DFT results

Y4Rh3Au (P4/mmm), neutral Au vacancy, 32-atom cell; vdW-DF2; density of states within about 0.4 eV of the Fermi level: 0.608 states/eV per atom
CoNi₂ (#141), (001) face, 15.5 Å thin film; DFT-PBEsol; computed band gap: 0.00 eV